CdGeSb2Te5 (P3m1, trigonal) was studied in rev-vdW-DF2, where its formation energy equals -0.15 eV per atom. NbPI (P-6m2, hexagonal) was studied in PBE+D3(BJ), where its density equals 6.377 g/cm³, its mean distance to the nearest neighbour equals 2.664 Å, its lattice constant a equals 3.478 Å, its lattice constant c equals 12.47 Å and its mean distance from the I site to its 3 nearest neighbours equals 2.820 Å.